Simulation summary

HSE06-D3(BJ)//r2SCAN+rVV10 with a ωB97M-V cluster correction predicts that the reaction O-B(OiPr)2* + H2O → O-B(OH)(OiPr)* + iPrOH (co-reactant's ligand exchange; following O-H* + B(OiPr)3 → O-B(OiPr)2* + iPrOH; the grafted B is bonded to one O of the surface) on α-cristobalite SiO2(101) with 4.9 single silanols per nm² (1.63 nm² cell) (remark: r2SCAN+rVV10 missed its lab check on barriers) has an Ea (from the adsorbed state) of 0.87 eV, a relative energy of the TS (separated reactants = 0) of 0.27 eV, an E(TS) − E(adsorbed products) of 0.61 eV and an overall Ea (max. rise from any state to a later state, incl. desorption) of 1.15 eV.